DFT results

Fe2Co2Ni in Imm2 / PBEsol (remark: doubtful: it includes the strain energy of another functional's geometry) / energy of mixing from Fe2Ni3 and Fe2Co3 in the Immm structure: 50.23 meV/atom